With r²SCAN with HSE06 band edges, we obtain for an O vacancy (V_O) in rhombohedral dysprosium oxyfluoride (remark: further charges may be stable) an unpaired electron count at charge +2 of 0.00, an unpaired electron count at charge +1 of 1, an unpaired electron count at charge 0 of 0.00, an unpaired electron count at charge -1 of 1 and an unpaired electron count at charge -2 of 0.00.
Calculations on a Ga vacancy (V_Ga) in GaAlO3 (Pna21) (site 4a at 0.18 0.84 0.19) with r²SCAN with HSE06 band edges yield an unpaired electron count at charge -2 of 1 and an unpaired electron count at charge -3 of 0.00.
With r²SCAN with HSE06 band edges, we obtain for a F vacancy (V_F) in AcSF (P4/nmm) an unpaired electron count at charge +1 of 0.00 and an unpaired electron count at charge 0 of 1.
With r²SCAN+rVV10 with HSE06 band edges, we obtain for O-site N (N_O) in leiteite (zinc metaarsenite) (site 4e at 0.39 0.63 0.08) an unpaired electron count at charge +1 of 0.00, an unpaired electron count at charge 0 of 1 and an unpaired electron count at charge -1 of 0.00.